Simulation summary

optB88-vdW//rev-vdW-DF2 run on reaction H2* + Cl* → HCl* + H* on Ru(0001) precovered with 6.9 Cl per nm², supercell area of 1.02 nm² (remark: the same calculation in rev-vdW-DF2 missed its lab check on clean surfaces' barriers) finished: activation barrier from the separately adsorbed reactants = 1.07 eV
RPBE//rev-vdW-DF2 run on step in which adsorbed HCOOH and adsorbed O react to give adsorbed HCOO and adsorbed OH on Mo(321) finished: activation barrier from the separately adsorbed reactants = 0.40 eV